free-standing (010) slab of polar orthorhombic (Pca21) ZrO$_{2}$ with 6 cation layers, bulk P along [001], NH$_{3}$ surface density of 1 per 27 Å² on each of the two faces by LDA on r2SCAN+rVV10 geometries (remark: not checked against measurements; sensitive to the arrangement of H) → vacuum-level difference ΔE$_{vac}$ between the two sides (absolute value) 0.00 eV
free-standing (111) slab of monoclinic (P21/c) HfO$_{2}$ with 5 cation layers, 49 Å² surface cell, 3 H$_{2}$O added to each of the top and bottom faces by PBEsol on r2SCAN+rVV10 geometries (remark: not checked against measurements; sensitive to the arrangement of H) → vacuum-level difference ΔE$_{vac}$ between the two sides (absolute value) 0.00 eV
unsupported 5-cation-layer Hf$_{0.5}$Zr$_{0.5}$O$_{2}$ (211) slab cleaved from the antipolar Pbca phase, indices defined for lattice constants 10.0, 5.2, 5.1 Å, hafnium and zirconium occupying alternate planes, double-sided adsorption with 4 H$_{2}$O per side in a 90 Å² cell by PBEsol on r2SCAN+rVV10 geometries (remark: not checked against measurements; sensitive to the arrangement of H) → vacuum-level difference ΔE$_{vac}$ between the two sides (absolute value) 0.34 eV
a free-standing (112) film of 6 cation layers cut from anatase (I41/amd) TiO2, with 3 HF taken up on each face per 29 Å² cell by r2SCAN on r2SCAN+rVV10 geometries (remark: not checked against measurements; some molecules are loosely bound and turn easily; sensitive to the arrangement of H) → vacuum-level difference ΔE$_{vac}$ between the two sides (absolute value) 0.01 eV
a free-standing (01-12) film of 8 cation layers cut from α (corundum, R-3c) Al2O3, indexed on a 4.8 × 4.8 × 13.0 Å cell, with 3 H2O taken up on each face per 24 Å² cell by LDA on r2SCAN+rVV10 geometries (remark: not checked against measurements; some molecules are loosely bound and turn easily; sensitive to the arrangement of H) → vacuum-level difference ΔE$_{vac}$ between the two sides (absolute value) 0.00 eV
C2/m β-Ga$_{2}$O$_{3}$ as a free-standing (001) film of 6 cation layers, hkl for a 12.2 × 3.0 × 5.8 Å cell, 2×1 in-plane cell, +2 HF per face per 37 Å² by r2SCAN+rVV10 (remark: not checked against measurements; sensitive to the arrangement of H) → vacuum-level difference ΔE$_{vac}$ between the two sides (absolute value) 0.00 eV, ionisation energy minus that of the adsorbate-free film (taken from the bulk valence band edge, mean of both sides) -1.13 eV